DFT results

ωB97X-D3(BJ) run on gaseous NiI(NH2)⁺, doublet, rearranged, cation of: amidoiodonickel (remark: a ground state's spin is unsure) finished: Ni-I internuclear distance = 2.651 Å, Ni-N internuclear distance = 1.964 Å